At the PBEsol+SOC level, iridium substituting for mercury in trigonal HgO (P3221) (sublattice concentration 1/12) (remark: doubtful: the moment doesn't fit the electron count, so bands are partly filled on this k-mesh) shows a net spin magnetisation per cell of 0.864 μ_B, a largest atomic spin magnetic moment of 0.552 μ_B and a highest atom-resolved orbital moment mL in absolute value of 0.120 μ_B.

At the HSE03 level, gallium substituting for vanadium in tetragonal WV2O6 (P42/mnm) (sublattice concentration 1/8) shows a net spin magnetisation per cell of 14 μ_B and a largest atomic spin magnetic moment of 1.624 μ_B.